Computed values

Crystal; Symmetry; Functional; Result
Ta2MoSi6; C222; r²SCAN; "small-sphere absorption in water over the 400–700 nm range 6.5 μm²/μm³; small-sphere absorption in water over the 700–1350 nm range 3.0 μm²/μm³"
La6Sb3As2P; C2/m; r2SCAN+rVV10; "Re εr at 633 nm wavelength 7.5; dielectric loss factor ε″ at 633 nm wavelength 8.3"